Q: What does SevenNet-l3i5+D3(BJ) (machine-learned potential) give for Cd₂MnS₃ in P3m1 (remark: not the ground state)?
A: The formation enthalpy is -0.67 eV per atom.

Q: What does DFT-PBE give for the (11-20) surface of B2AlAsSb2 in P3m1 (7.6 Å film)?
A: The conduction band minimum below the vacuum level is 4.43 eV.

Q: What does DFT-r2SCAN give for a neutral As-on-P antisite in CuPt-ordered Ga2PAs in R3m (28-atom cell, from the pure elements) (remark: doubtful: it includes the strain energy of another functional's geometry)?
A: The formation energy E_f is 0.12 eV.

Q: What does DFT-PBEsol give for the SrZn₂Sb₂(112̄0) surface in P3̄m1 (4.5 Å thick film)?
A: The mean nearest-neighbour distance is 2.756 Å, the distance between the top and bottom atomic planes of the slab is 2.715 Å and the shortest nearest-neighbor distance is 2.628 Å.

Task: estimate the DFT (LDA) result for Mn substituting for Si (next to 4 Si) in Si5C3 in P-43m (1 in 20) (remark: doubtful: the moment doesn't fit the electron count, so bands are partly filled on this k-mesh).
Answer: computed HOMO-LUMO energy gap ΔEHL 0.000 eV

Task: estimate the HSE06@PBE result for beta-Si₃N₄ in P6₃/m.
Answer: computed band gap 5.78 eV
Experimentally, Si3N4 (amorphous) has a band gap of 5.0 eV (298 K).

Q: What does DFT-PBEsol give for HfPt2S6 in P-31m (remark: doubtful: it includes the strain energy of another functional's geometry)?
A: The formation enthalpy is -0.82 eV per atom.

Q: What does DFT-PBE give for Sc₃InN₄ in R3̄m?
A: The hole conductivity effective mass (directional harmonic mean) is 0.399 m0.